Simulation summary

Within LDA, CB$_4$Cl$_6$O (R3m) (under an applied pressure of 1.5 GPa) (remark: doubtful) is found to have an orientationally averaged effective hole mass (harmonic average) of 5.657 m_e.
Hf$_3$Si$_2$GeN$_8$ (Cm) (under an applied pressure of 10 GPa) was studied in SCAN+rVV10 (remark: doubtful), where its orientationally averaged effective hole mass (harmonic average) equals 0.740 m_e.
R-Nb$_2$O$_5$ (uniaxial strain ∥ [001]: +1.2%) was studied in LDA, where its orientationally averaged effective hole mass (harmonic average) equals 1.958 m_e, its total energy per atom referenced to zero strain equals 1.466 meV/atom and its uniaxial normal stress (compression negative) equals 2.966 GPa.
As measured, Ge (Fd-3m) has a hole mass of 0.3 m_e (density-of-states). Within GFN1-xTB (tight binding), ST12 Ge is found to have an orientationally averaged effective hole mass (harmonic average) of 0.203 m_e.
Within PBEsol, Y$_4$LaIn$_3$O$_{12}$ (P$\bar{1}$) (remark: doubtful) is found to have an orientationally averaged effective hole mass (harmonic average) of 2.197 m_e.
tetragonal zircon BiVO$_4$ (I4$_1$/amd) ((001)-plane biaxial strain: +2.4%) was studied in r²SCAN, where its orientationally averaged effective hole mass (harmonic average) equals 0.857 m_e, its total energy per atom referenced to zero strain equals 8.611 meV/atom and its mean in-plane normal stress in the tension-positive convention equals 4.034 GPa.
Within N12, BaSb$_2$O$_6$ (C2/c) is found to have an orientationally averaged effective hole mass (harmonic average) of 2.248 m_e.
Within PBEsol, K$_3$AlF$_6$ (R$\bar{3}$) (remark: doubtful) is found to have an orientationally averaged effective hole mass (harmonic average) of 7.239 m_e.
BaSr$_2$S$_3$ (C2/c) was studied in PBEsol+SOC, where its orientationally averaged effective hole mass (harmonic average) equals 0.533 m_e and its ΔE vs. Immm order equals -0.419 meV/atom.
Within PBEsol, K$_4$Pt$_2$Te$_3$Se (Cm) is found to have an orientationally averaged effective hole mass (harmonic average) of 1.429 m_e.
Within rMS-RPBEl, PbTi$_2$GeO$_6$ (Fm$\bar{3}$m) (under an applied pressure of 8 GPa) is found to have an orientationally averaged effective hole mass (harmonic average) of 0.422 m_e.
Li$_2$N$_2$C$_2$SO (Pm) was studied in rev-vdW-DF2 (remark: doubtful), where its orientationally averaged effective hole mass (harmonic average) equals 1.032 m_e.
Within PBEsol, Ta$_2$CoIrSi$_2$ (P$\bar{4}$m2) is found to have an orientationally averaged effective hole mass (harmonic average) of 0.518 m_e.
Within HSE06, a nanosheet of InCl$_3$ (remark: doubtful: two programs disagree under PBEsol) is found to have an orientationally averaged effective hole mass (harmonic average) of 1.399 m_e.
CsNaTa$_2$O$_6$ (Amm2) was studied in PBEsol (remark: doubtful), where its orientationally averaged effective hole mass (harmonic average) equals 1.708 m_e.
Within rev-vdW-DF2, ordered SnS$_{1.5}$Se$_{0.5}$ (P3m1) (+3% equibiaxial strain in (0001), other strain components zero) is found to have an orientationally averaged effective hole mass (harmonic average) of 0.669 m_e, a total energy per atom referenced to zero strain of 18.04 meV/atom and a mean in-plane normal stress in the tension-positive convention of 3.807 GPa.
Within PBEsol, PbZn$_7$O$_8$ (P3m1) is found to have an orientationally averaged effective hole mass (harmonic average) of 2.317 m_e.
post-perovskite MgGeO$_3$ (Cmcm) (under an applied pressure of 8 GPa) was studied in PBEsol, where its orientationally averaged effective hole mass (harmonic average) equals 1.727 m_e.
Within TASK, C$_6$H$_3$Cl$_3$ (C2/c) (under an applied pressure of 4 GPa) is found to have an orientationally averaged effective hole mass (harmonic average) of 1.501 m_e.
CsAgZnSe2 (Cmme) was studied in r2SCAN+D4 (remark: doubtful), where its orientationally averaged effective hole mass (harmonic average) equals 0.919 m_e.
Within optB88-vdW, Sr2S3 (P-1) (remark: doubtful) is found to have an orientationally averaged effective hole mass (harmonic average) of 1.131 m_e.
Within PBEsol+D3, CaAg2SnS4 (I-42m) is found to have an orientationally averaged effective hole mass (harmonic average) of 0.557 m_e.
CsRbLa$_2$O$_4$ (P$\bar{6}$m2) was studied in PBEsol, where its orientationally averaged effective hole mass (harmonic average) equals 1.531 m_e, its Hill-averaged shear modulus G$_H$ equals 31.92 GPa, its Young's modulus (Voigt–Reuss–Hill average) equals 83.34 GPa, its second-order elastic constant C$_{11}$ equals 154.6 GPa and its second-order elastic constant C$_{12}$ equals 59.11 GPa.
SrMg3PbN4 (P-1) (P1 ordering, 27% unlike pairs) was studied in SCAN (remark: doubtful), where its orientationally averaged effective hole mass (harmonic average) equals 0.704 m_e.
BaTl2Se2O8 (R-3m) was studied in r2SCAN+rVV10 (remark: doubtful), where its orientationally averaged effective hole mass (harmonic average) equals 2.851 m_e.
Within PBEsol, Pb4SnSe2Te3 (Imm2) (+1.5% biaxial strain in the (010) plane) (remark: doubtful: the gap is so narrow that the bands may be inverted) is found to have an orientationally averaged effective hole mass (harmonic average) of 0.092 m_e.
ferroelectric LiNbO$_3$ (R3c) was studied in PBEsol (remark: doubtful), where its orientationally averaged effective hole mass (harmonic average) equals 1.849 m_e.
Nb$_2$Re$_2$S$_7$Te (Pm) was studied in rev-vdW-DF2, where its orientationally averaged effective hole mass (harmonic average) equals 1.110 m_e.
Within HSE06+D3, N2O (Pnma) (+3.38% shear strain between [001] and [100]) (remark: doubtful) is found to have an orientationally averaged effective hole mass (harmonic average) of 3.413 m_e.
Within HSE06, InAlB$_2$Sb$_4$ (I$\bar{4}$2m) (remark: doubtful: the gap is so narrow that the bands may be inverted) is found to have an orientationally averaged effective hole mass (harmonic average) of 0.124 m_e.
Ca$_4$Sb$_2$S (I4/mmm) was studied in r2SCAN+SOC, where its orientationally averaged effective hole mass (harmonic average) equals 0.294 m_e.
InGa2Al3As6 (P3m1) (+1.6% uniaxial strain along [11-20], other dimensions held) was studied in AK13, where its orientationally averaged effective hole mass (harmonic average) equals 0.368 m_e.